Calculated properties

We ran r²SCAN on the neutral nitrogen vacancy (next to 4 W) in ordered TaW1.5Mo0.5N3 (P3m1) (48-atom host supercell, chemical potentials taken from the elemental phases) and found that its defect formation energy is 0.91 eV.